First-principles data

Within r2SCAN, orthorhombic BaLuHO2 (P212121, No. 19) is found to have an electronic permittivity by r2SCAN of 4.09.

Within r2SCAN, a (321)-oriented tetragonal Ti4Tc4Si7 surface (I4/mmm, No. 139) is found to have a surface energy of 2.14 J/m2.

Within r2SCAN, the (115) surface of Pt3Si (P4/nmm) is found to have an adsorption energy of whole H2O in r2SCAN of -0.41 eV.

Within r2SCAN+rVV10, trigonal CsBa6HfRu4O18 (P3m1, No. 156) is found to have a density of 6.63 g/cm³, an energy above competing phases of 0 meV/atom and a cohesive energy of 5.69 eV/atom.

Within r2SCAN, for its lowest face, trigonal CeNb2C3 (P-3m1, No. 164) is found to have a surface energy of 1.28 J/m² and a work function of 3.03 eV.

Sr8O7(O2) (C2/c) was studied in HSE06, where its computed least direct gap equals 4.91 eV.

Within r2SCAN+rVV10, chalcopyrite cadmium germanium diarsenide is found to have a volume of 24.9 Å³/atom.

a (103)-oriented orthorhombic Ce2MnN3 surface (Immm, No. 71) was studied in r2SCAN+rVV10, where its surface energy equals 1.70 J/m2.

Within r2SCAN+D4, LiB8N8 (P3m1) is found to have an energy of formation of -1.23 eV/atom.

Within r2SCAN, rhombohedral Na3CuNb2Sb2O12 (R-3, No. 148) is found to have a density of 5.00 g/cm³, an energy above competing phases of 44 meV/atom and a cohesive energy of 5.04 eV/atom.

Cs2NaTa2As4O12Cl (Fd-3) was studied in r2SCAN, where its net moment equals 0.00 μB/atom.

Within optB86b-vdW, trigonal BSF (P3c1, No. 158) is found to have a barrier to sliding of 0.13 meV/Å² and a barrier to sliding, at the harder gap if there are two of 0.13 meV/Å².

cubic Ti4Co7Ge4 (P-43m, No. 215) was studied in r2SCAN, where its volume equals 12.7 Å³/atom.

SrGdScZrS6 (Pmc21) was studied in r2SCAN, where its shear modulus equals 32 GPa and its Young's modulus equals 82 GPa.

triclinic CsRb3InHf2ZrSbO12 (P1, No. 1) was studied in PBEsol, where its bulk modulus equals 66 GPa.

Na2Cr2O7 (P-3) was studied in r2SCAN+rVV10, where its density equals 3.28 g/cm³, its energy above competing phases equals 93 meV/atom and its cohesive energy equals 4.58 eV/atom. Experiment gives Na2Cr2O7 (P-1) a density of 2.52 g/cm³ (286 K) and a cohesive energy of 4730.6 kJ/mol (298 K).